DFT results

AgZnGaS3 (Cm, monoclinic), Cr_Zn center
functional: DD-RSH-CAM
trap depth E_c − E_t (+/0): 2.43 eV

RbTmO2 (R-3m, rhombohedral), F_O center
functional: r2SCAN with HSE06 band edges
remark: further charges may be stable; 4f levels left out
trap depth E_c − E_t (+/0): 0.04 eV

gallium arsenide (GaAs), S_As center
functional: r2SCAN with HSE06 band edges
remark: further charges may be stable
trap depth E_c − E_t (+/0): 0.01 eV
measured: GaAs (F-43m): defect level below the conduction band 6 meV, or 0.006 eV (for S, donor)

zinc-blende silicon carbide, Ta_Si center
functional: r2SCAN with HSE06 band edges
remark: further charges may be stable
trap depth E_c − E_t (+/0): 0.04 eV

CdIn4P4Se (R3m, rhombohedral), Se_P center, site 3a at 0 0 0.05
functional: r2SCAN+rVV10 with HSE06 band edges
remark: further charges may be stable
trap depth E_c − E_t (+/0): 0.01 eV

ordered Mg0.75Zn0.25O (P4/mmm, tetragonal), Al_Zn center
functional: r2SCAN with HSE06 band edges
trap depth E_c − E_t (+/0): 0.03 eV

tungsten(VI) oxide (WO3) (P-421m, tetragonal), F_O center, site 4e at 0.24 0.74 0.51
functional: r2SCAN with HSE06 band edges
remark: further charges may be stable; The perfect crystal gains by a distortion that a defect or a carrier set off in another calculation, so it is probably unstable at 0 K, and these numbers are for the undistorted form
trap depth E_c − E_t (+/0): 0.01 eV

AgZnAsO4 (I-4), Mn on Zn's site
functional: r2SCAN with HSE06 band edges
trap depth E_c − E_t (+/0): 1.81 eV